DFT results

bare TiN(100), N atom (in C6H18N3Zr; bonded to 2 C and Zr) of the adsorbed product of the step Zr(NMe2)4 → Zr(NMe2)3* + NMe2*, coverage 0.86 per nm² by r2SCAN on r2SCAN+rVV10 geometries (remark: the program warned about the relaxation's electronic state; the product may have lower forms) -> Bader atomic charge q(N) in the electronic ground state -1.31 e
solid Sn(C6H11S)4 (C6H11S has SMILES [S-]C1CCCCC1), crystal of discrete molecules packed in P42/n, 2 f.u. in the primitive cell by r2SCAN-D4//rev-vdW-DF2 (remark: the same calculation in rev-vdW-DF2 missed its lab check on differences between like compounds; melting and decomposition are ignored; this method overstates metal-organics' vapor pressures, on average over tenfold; a very soft mode may overstate the entropy and pressure) -> common logarithm of the equilibrium vapor pressure in Pa at 175 °C 3.2
polar orthorhombic (Pca21) ZrO2 with La on 3.12% of the cation sites and H on 1.56% of the anion sites, stress-free, one quasi-random Zr31LaO63H cell, single domain, axis 1 the long one and 3 along the polarization as counted from fluorite by PBEsol (remark: not checked against measurements) -> elastic tensor component C11 350 GPa, elastic tensor component C22 365 GPa, elastic tensor component C33 353 GPa, elastic tensor component C23 124 GPa, elastic tensor component C13 109 GPa, elastic tensor component C12 142 GPa
GaP (gallium monophosphide), Cd replacing Ga paired with Cd replacing Ga, net charge -1, spin state S = 1/2, defect symmetry ~C2v by DD-PBE0 on HSE06 geometries -> combined contribution of all cadmium atoms to the net spin magnetisation 0.07 electrons, combined contribution of all gallium atoms to the net spin magnetisation 0.06 electrons, combined contribution of all phosphorus atoms to the net spin magnetisation 0.87 electrons
SiH3N(CH3)2(ads) → N(CH3)2(ads) + SiH3(ads) on the Si-terminated (111) surface of CoSi2 at a PF3 precoverage of 1.8 nm⁻², surface cell area 1.12 nm² by r2SCAN+rVV10//rev-vdW-DF2 (remark: the same calculation in rev-vdW-DF2 missed its lab check on clean surfaces' barriers; a lower path may have been missed; any barrier to entering the layer is left out) -> energy of the activated complex relative to the reactant in the gas phase -0.57 eV
WO2Cl2 + H2S → WO(OH)(SH)Cl2 (addition, gas phase) by ωB97X-D3(BJ) -> interatomic distance of the former H–S bond in the product 2.81 Å, Mayer bond order between the formerly bonded H and S atoms in the product 0.00, product W-S bond length (bond formed by the reaction) 2.38 Å, MBO of the newly formed W–S bond in the product 1.11, product H-O bond length (bond formed by the reaction) 0.97 Å, MBO of the newly formed H–O bond in the product 0.93
amorphous In-Ga oxide (In:Ga = 1:2), Ga atom (with a share of the trapped electrons; neighbours O at 1.87, 1.89, 1.96 and 1.98 Å; nearest metal In at 2.71 Å; 1.7 Å from the defect) at an O vacancy (charge 0; the missing O was bonded to 1 In and 2 Ga; nearest metals Ga at 1.7 Å, In at 1.8 Å, Ga at 2.4 Å, Ga at 3.4 Å and Ga at 3.4 Å) by r2SCAN ΔSCF (remark: not checked against measurements; a learned potential made the glass; it may ionize in a larger cell) -> Ga 2p core-level binding energy shift relative to the Ga average in the defect-free film -1.08 eV
AlCl3 adsorbed on Al-terminated θ-CuAl2(001) precovered with 2.2 acac per nm², 1.83 nm² cell, acac: acetylacetonate by rev-vdW-DF2 (remark: this method missed its lab check on clean surfaces; the surface itself rearranges; the layer rearranges into a lower form than its reference; the clean surface's cell may differ in width) -> change in adsorption energy relative to the clean surface (positive = weaker binding) 0.01 eV
amorphous gallium zinc oxide with an atomic Ga:Zn ratio of 2:1, O atom (bonded to 2 Ga and 2 Zn; 3.80 Å from the defect) at an O vacancy (charge +2; the missing O was bonded to 2 Ga and 1 Zn; nearest metals Zn at 1.9 Å, Ga at 2.5 Å, Ga at 2.8 Å, Ga at 2.8 Å and Ga at 3.2 Å) by r²SCAN (remark: not checked against measurements; a learned potential made the glass; without the cell's charged background, about 0.2 eV higher per unit of positive charge; with the core hole its sign may differ) -> initial-state O 1s core-level binding energy shift relative to the O average in the defect-free film 0.51 eV, O 1s binding energy shift without final-state effects, relative to the same atom in the absence of the defect 0.18 eV
4H-carborundum (P6_3mc, #186), O replacing C paired with a C monovacancy, C(h) and C(k) sites, total magnetization 0 μ_B (q = +2) and 1 μ_B (q = +1) by HSE06 (remark: such values missed their lab check) -> FWHM at 0 K of the luminescence from electron capture by a centre of charge +2 0.40 eV, emission FWHM at 0 K for hole capture in charge state +1 0.39 eV
Mo(110), with half a layer of O in threefold hollows (2×1), band of the symmetric N-C stretch of CH3 bonded to N (one mode per cell) at the reacting site after the step SiMe3(NMe2) → SiMe3* + NMe2*, 1.1 nm² cell by r2SCAN+rVV10 (remark: such values missed their lab check in r2SCAN+rVV10; the product may have lower forms) -> harmonic frequency ω 923 cm⁻¹
Si40O40N18C10H14 model of amorphous SiOCN with 11 at.% hydrogen, reaction Si-O + HBr → Si-Br + H-O of one molecule with one Si-O bond, single typical site: bond length 1.64 Å, Si under attack with 2 O and 2 C neighbors, departing O with 2 Si neighbors and a bond angle of 120° by r2SCAN+rVV10 (remark: the glass is a bond-switching model; rough, as the saddle's unstable mode wasn't resolved; a higher saddle may lie on the way) -> ZPE(TS) − ZPE(free gas) − ZPE(empty glass) 0.14 eV
reaction Ni(dmap)* → Ni(CH3N(CH3)CH2C(CH3)O)* + H* on Al-terminated NiAl(100), dmap: 1-dimethylamino-2-propoxide by r2SCAN+rVV10//rev-vdW-DF2 (remark: this method puts whole depositions too far uphill) -> surface reaction energy ΔE, each adsorbate in its own cell 0.29 eV
wurtzite ZnS containing 8.33 at.% cadmium relative to total cations, fully relaxed, single Zn44Cd4S48 SQS by HSE06 (remark: not checked against measurements) -> lattice parameter a 3.862 Å, c-axis lattice constant 6.318 Å
SiH2Cl adsorbed on Cl-precovered (8.7 nm⁻²) Si-terminated NiSi2(111), surface cell area 1.15 nm² by RPBE//rev-vdW-DF2 (remark: the same calculation in rev-vdW-DF2 missed its lab check on clean surfaces; the surface itself rearranges; the layer rearranges into a higher form than its reference, and a lower one may exist) -> E_form (ref. SiH4(g), HCl(g), H2(g)) 1.22 eV, change in adsorption energy relative to the clean surface (positive = weaker binding) 2.18 eV
WOCl4 adsorbed on (112)-oriented, Si-terminated tetragonal WSi2 after prior adsorption of 6.4 Cl atoms/nm², surface cell area 1.24 nm² by optB88-vdW//rev-vdW-DF2 (remark: the same calculation in rev-vdW-DF2 missed its lab check on clean surfaces; the surface itself rearranges; the layer has a lower arrangement that the search missed; may include a further rebuilding of the surface) -> chemisorption or physisorption energy (negative if bound) -0.71 eV
sp²-bonded amorphous BN, reaction B-N + HCl → B-Cl + H-N of one molecule with one B-N bond, one scissile bond of 1.44 Å selected for a low-lying transition state, with 3 N around the target B and 3 B around the leaving N, whose other bonds are at 106° and 112° to it by r2SCAN+rVV10 (remark: barely checked against measurements; the glass is a bond-switching model; probably about 0.2 eV too low, to judge by coupled cluster on molecules; the highest of 2 saddles) -> ΔE‡ (relative to the separated gas molecule and glass) -0.54 eV
fluorinated wurtzite ZnO(10-10) with 11.9 F per nm², C atom (in C5HF6O2; bonded to O and 2 C; one of 2 alike) of reacted hexafluoroacetylacetone (enol) (split into C5HF6O2 (on Zn) and H (on O)), θ = 0.75 nm⁻² by r2SCAN ΔSCF on r2SCAN+rVV10 geometries (remark: its lab check passed, but had no case like this; the surface is metastable, as it has a lower form; other products may be lower; less sure, as electrons probably drifted into a level that the hole pulls down) -> BE(C 1s) relative to E_vac of the surface prior to adsorption (single-line experimental calibration) 293.64 eV
amorphous indium gallium zinc oxide with an atomic ratio of In:Ga:Zn = 5:1:6, Zn atom (bonded to 4 O and 1 H; to 5 O without the defect; 1.95 Å from the defect) at an O vacancy with one H 3.3 Å away (charge -1; as H on metal; the missing O was bonded to 2 In and 2 Zn; the metals nearest to the vacant site are In at 1.6 Å, Zn at 1.8 Å, Zn at 2.0 Å, Zn at 2.3 Å and Zn at 3.6 Å) by LAK on r2SCAN geometries (remark: such values missed their lab check; a learned potential made the glass; it may ionize in a larger cell; metals trap two of the electrons, and in HSE06 such forms are almost never as stable as charge +1) -> QCC C_Q for Zn-67 -20.4 MHz
TiC (titanium(IV) carbide) (Fm-3m, #225), Ga replacing Ti by PBEsol on r2SCAN geometries (remark: not checked against measurements) -> dissolution energy of Ga with elemental bulk Ga and Ti as reference states 5.64 eV
zinc-blende GaAs (F-43m), B on Ga's site next to a vacancy of Ga, charge -2, spin 1/2, about Cs symmetry, nucleus: As with 4 Ga at 2.45 to 2.48 Å, 3.97 Å from the atom with the most spin, mean of 2 alike by r2SCAN on HSE06 geometries -> C_Q(⁷⁵As) 9.38 MHz, ∫(ρ↑ − ρ↓) dV over the atom's Voronoi cell 0.043 electrons
alpha-cristobalite SiO2 (101) surface carrying 4.9 × 10¹⁴ single silanols/cm², band of the antisymmetric Ge-O stretch of OH bonded to Ge (one mode per cell) at the reacting site after the step Ge-O-H* + HfCl4 → Ge-O-HfCl3* + HCl (earlier: GeCl4 binds at O-H and loses Cl as HCl, then H2O replaces the grafted group's Cl with OH, releasing HCl (three times)), cell area 1.6 nm² by rev-vdW-DF2 (remark: the product may have lower forms) -> ⟨d⟩ of the stretching bonds 1.755 Å
amorphous HfO2 film on amorphous InGaZnO4, O vacancy (charge +2; 0.9 Å into the amorphous InGaZnO4 from the interface; nearest its centre are O at 2.2 Å, O at 2.2 Å and O at 2.2 Å) in a stack by PBEsol on HSE06 geometries (remark: atoms' shifts narrowly missed their lab check; one small model of the interface; includes a wider rearrangement of the stack) -> initial-state O 1s binding energy shift due to the defect, for a single atom 2.6 Å from the defect centre 0.46 eV, initial-state contribution to the defect-induced O 1s binding-energy shift ΔE_B of an individual atom 2.7 Å from the defect center (algebraically lower of 2 distinct shifts at that distance) -0.05 eV, initial-state O 1s BE shift due to the defect for the atom with the higher of 2 distinct values 2.7 Å from its center 0.71 eV, initial-state contribution to the defect-induced O 1s binding-energy shift ΔE_B of an individual atom 2.8 Å from the defect center (algebraically lower of 2 distinct shifts at that distance) 0.42 eV, initial-state O 1s BE shift due to the defect for the atom with the higher of 2 distinct values 2.8 Å from its center 0.69 eV, initial-state Hf 4f binding energy shift due to the defect, for a single atom 3.1 Å from the defect centre 0.26 eV
O vacancy near the amorphous-Al2O3/bixbyite-In2O3(001) interface, distance to interface 2 = 3.1 Å, in a-Al2O3, Al coordination number 3 by HISS (remark: one site in one model; shallow levels aren't counted; a lower structure may be missing) -> charge state stable throughout the bixbyite In2O3 bandgap 2 e